{"compound": "Tl3BS3", "space_group": "P21/m", "method": "r2SCAN+rVV10", "heat of formation [eV/atom]": -0.51}
{"compound": "tetragonal Zn2GeS4", "space_group": "I-4", "method": "r2SCAN", "K0 [GPa]": 51}
{"compound": "Mg3MnRh4", "space_group": "Pmmm", "method": "r2SCAN", "heat of formation [eV/atom]": -0.47}
{"compound": "tetragonal MgGeP2(110) surface", "space_group": "I-42d", "method": "r2SCAN", "γ_surf [J/m²]": 0.82}
{"compound": "hexagonal Nb2SrBa3O9", "space_group": "P6_3/m", "method": "an optimally tuned hybrid (PBE-based)", "tuned SR EXX fraction [%]": 23.4, "spread Ω of the Wannier function used in the optimal tuning [Å²]": 1.46}
{"compound": "olivine-type SnCa2S4", "system": "temperature: 300, mass of: Ca, mass: 24.3", "method": "Boltzmann equation in r2SCAN, with Ca's mass set to 24.3", "off-diagonal share of the phonon thermal conductivity at 300 K from r2SCAN Boltzmann transport with one atomic species assigned a different mass [%]": 5.61, "relative weight of four-phonon processes in the scattering of heat-conducting phonons at 300 K after changing the mass of one atomic species (r2SCAN Boltzmann transport) [%]": 7.4, "phonon MFP at 50% κL accumulation at 300 K from the r2SCAN BTE with the atomic mass of one element modified [nm]": 77.8, "lattice thermal conductivity along the a axis at 300 K from the Boltzmann transport equation in r2SCAN with the atomic mass of one element changed [W/(m K)]": 3.06, "r2SCAN lattice thermal conductivity κ_lat in the b direction at 300 K from the Boltzmann transport equation with one element's mass altered [W/(m K)]": 4.12, "lattice thermal conductivity along the c axis at 300 K (BTE, r2SCAN, one element's mass modified) [W/(m K)]": 4.76}
{"compound": "PrNi2Sn2", "space_group": "I4/mmm", "method": "r2SCAN+rVV10", "volume per atom [A^3/atom]": 20.1}
{"compound": "LuZn3GaO6", "space_group": "R3m", "system": "(11-23) surface", "method": "r2SCAN", "γ_surf [J/m²]": 1.37}
{"compound": "monoclinic In3RbS5(001) surface", "space_group": "P2/m", "method": "r2SCAN", "γ_surf [J/m²]": 0.31}
{"compound": "monoclinic V2NiO6", "space_group": "C2/m", "method": "r2SCAN+U", "computed smallest direct band-gap energy Eg,dir [eV]": 2.66}
{"compound": "orthorhombic ZnHg2S3", "space_group": "Cmc2_1", "method": "r2SCAN", "heat of formation [eV/atom]": -0.46}
{"compound": "BaTb2Se4", "space_group": "Pnma", "method": "HSE06", "remark": "4f levels left out", "computed bandgap energy [eV]": 2.14}
{"compound": "Er3GaS6", "space_group": "Cmc21", "system": "(131) surface", "method": "r2SCAN+rVV10", "γ_surf [J/m²]": 0.86}
{"compound": "TbInO3", "space_group": "P63cm", "system": "(11-20) surface", "method": "r2SCAN", "γ_surf [J/m²]": 1.02}
{"compound": "rhombohedral Ru2SeS3", "space_group": "R-3", "system": "temperature: 600, bands: hse06, carriers: electrons, doping: 19", "method": "derived from AMSET without the carriers' screening of phonons (r2SCAN's bands fitted to HSE06's, with spin-orbit coupling), and from the phonons' Boltzmann equation (r2SCAN+rVV10)", "dimensionless figure of merit at 600 K, optimised over electron concentration, with the phonon thermal conductivity scaled from 300 K": 0.12}
{"compound": "cubic Mg3Dy", "space_group": "Fm-3m", "method": "Meep, on r2SCAN+rVV10", "extinction ratio of the wire grid at 365 nm [dB]": 25.4, "wire-grid transmission for the passed polarisation at 365 nm [%]": 69}